Compound	Space group	Method	Result
F8 K1 Zr2	#12	DFT (r2SCAN)	Zr NQCC (absolute value) 8.28 MHz; highest pure quadrupole resonance frequency of zirconium 2.28 MHz
Ca1 N6 Sc3 Zr2	#12	DFT (r2SCAN)	Zr NQCC (absolute value) 13.2 MHz; highest pure quadrupole resonance frequency of zirconium 3.97 MHz
La1 O6 Rh1 Sb1	#149	DFT (r2SCAN)	O NQCC (absolute value) 6.00 MHz; highest pure quadrupole resonance frequency of oxygen 1.70 MHz
La1 Pt2 Zn1	#166	DFT (r2SCAN)	Zn NQCC (absolute value) 21.5 MHz; highest pure quadrupole resonance frequency of zinc 6.46 MHz